formula & symmetry & system & method & remark & result \\
\hline
ZrSi₃C₂Ge₂ & R3m & at 2.5 GPa & GFN1-xTB (tight binding) & - & DOS near E_F (about ±0.2 eV) 0.588 states/eV per atom \\
carborundum & R3m & at 3 GPa & r²SCAN & - & DOS near E_F (about ±0.2 eV) 0.135 states/eV per atom \\
WAl₃N₄ & P6̄m2 & - & MS2 & - & DOS near E_F (about ±0.2 eV) 0.160 states/eV per atom \\
VFeBr₆ & - & two-dimensional crystal, -0.8% biaxial strain in its plane & GGA-PBEsol & not the ground state; doubtful & DOS near E_F (about ±0.2 eV) 1.635 states/eV per atom; degree of spin polarisation around E_F -0.29 %; strain energy 35.16 meV atom⁻¹ \\
BaCoOSe & Cmcm & - & GGA-PBEsol & - & DOS near E_F (about ±0.2 eV) 0.598 states/eV per atom; degree of spin polarisation around E_F -57.39 %; largest on-site spin moment 2.234 μB \\
TlAsGe₂N₄ & I4̄ & at 4 GPa & GGA-PBEsol & doubtful: the average over energy may be far from the value at the Fermi level itself, and can even change the other way & DOS near E_F (about ±0.2 eV) 0.668 states/eV per atom \\
ordered Hf₀.₅Ti₀.₅N & P4/mmm & +0.5% biaxial strain in the (100) plane & GGA-PBEsol & - & DOS near E_F (about ±0.2 eV) 0.397 states/eV per atom; average v_F 7.598 10⁵ m/s; strain energy 0.958 meV atom⁻¹; mean in-plane normal stress in the tension-positive convention 2.954 GPa \\
Ag₃SbAs₂Cl₂ & Fmm2 & at 3 GPa & GGA-PBEsol & doubtful & DOS near E_F (about ±0.2 eV) 0.261 states/eV per atom \\
Ni2GeSi & Pmc21 & +2.4% biaxial strain in the (001) plane, other dimensions held & GGA-PBE & - & DOS near E_F (about ±0.2 eV) 0.313 states/eV per atom \\
Ti2CrN3 & P-3m1 & - & GGA-PBEsol & - & DOS near E_F (about ±0.2 eV) 0.500 states/eV per atom; degree of spin polarisation around E_F 16.11 %; largest on-site spin moment 2.120 μB \\
ordered Hf₀.₅Ti₀.₅Te₂ & P3̄m1 & - & LDA & - & DOS near E_F (about ±0.2 eV) 0.411 states/eV per atom \\
ordered Sn₀.₅Ge₀.₅ & I4̄m2 & - & GGA-PBE & - & DOS near E_F (about ±0.2 eV) 0.426 states/eV per atom; average v_F 12.57 10⁵ m/s \\
Mo₂PtNi & Pmmm & on the lattice of Fe2PtNi & GGA-PBEsol & - & DOS near E_F (about ±0.2 eV) 0.813 states/eV per atom; average v_F 3.576 10⁵ m/s \\
B2 ScAg & Pm-3m & - & GGA-PBE & - & DOS near E_F (about ±0.2 eV) 0.870 states/eV per atom; average v_F 4.298 10⁵ m/s; modulus of rigidity (Hill average) 28.13 GPa; E_VRH 75.63 GPa; C11 100.7 GPa; C12 71.09 GPa \\
V₃Se₄S₂ & - & two-dimensional crystal & r²SCAN & - & DOS near E_F (about ±0.2 eV) 0.359 states/eV per atom; degree of spin polarisation around E_F -13.57 %; largest on-site spin moment 0.932 μB \\
ordered Sn₀.₃Ge₀.₃Si₀.₄ & Imm2 & - & GGA-PBE & doubtful & DOS near E_F (about ±0.2 eV) 0.093 states/eV per atom \\
TiNbMo₂ & Imm2 & -0.8% uniaxial strain along [100] & GGA-PBE & - & DOS near E_F (about ±0.2 eV) 0.861 states/eV per atom; average v_F 4.263 10⁵ m/s; strain energy 0.652 meV atom⁻¹; σ_uniaxial (tensile > 0) -1.938 GPa \\
rutile WO2 & P42/mnm & - & RPBE & doubtful & DOS near E_F (about ±0.2 eV) 0.287 states/eV per atom \\
NbW₃C₂N₂ & Pmm2 & - & PW91 & - & DOS near E_F (about ±0.2 eV) 0.209 states/eV per atom \\
AuCuIn & P6₃/mmc & - & GGA-PBE & - & DOS near E_F (about ±0.2 eV) 0.189 states/eV per atom \\
PdCd₂Zn & Pmm2 & - & r²SCAN & - & DOS near E_F (about ±0.2 eV) 0.295 states/eV per atom; average v_F 10.04 10⁵ m/s \\
BiRuO₃ & R3m & - & rSCAN & - & DOS near E_F (about ±0.2 eV) 0.320 states/eV per atom; largest on-site spin moment 0.780 μB \\
GaAlPSb & R3m & -1.5% biaxial strain in the (0001) plane & rSCAN & doubtful & DOS near E_F (about ±0.2 eV) 0.014 states/eV per atom \\
Au₂AlGaSe₂Te₂ & - & two-dimensional crystal, on the lattice of In2AlGaSe2Te2 & GGA-PBEsol & - & DOS near E_F (about ±0.2 eV) 0.475 states/eV per atom \\